Compound	Space group	Case	Theory	Result
Fe₃Li₃TeO₈	R3̄m	+1.6% uniaxial strain along [0001], other dimensions held	PBEsol	mean distance to the nearest neighbour 2.033 Å; shortest distance from Li to its first shell of neighbours 2.169 Å; longest distance from Li to its first shell of neighbours 2.231 Å
Ge₂SSe₃	C2	-2.4% biaxial strain in the (001) plane	PBEsol	hole mass (harmonic mean over directions) 0.443 m_e; energy relative to the unstrained cell 3.767 meV/atom; mean in-plane stress, positive in tension -0.929 GPa
In3PAs2	P3m1	P3m1 order with 17% unlike pairs	PBEsol	energy relative to the P63mc order -0.265 meV/atom
lithium orthotellurate	R3̄	+3.6% biaxial strain in the (0001) plane, other dimensions held	HSE06@PBE	computed smallest direct gap 4.752 eV